Formula & Space group & System & Theory & Remark & Result \\
\hline
trigonal Zr$_2$HfSe$_6$ & P$\bar{3}$1c & (0001) plane strained biaxially by +2% & rev-vdW-DF2 & - & theoretical band gap 0.28 eV \\
orthorhombic SnIr & Cmcm & - & SCAN & doubtful: it includes the strain energy of another functional's geometry & formation energy -0.25 eV per atom \\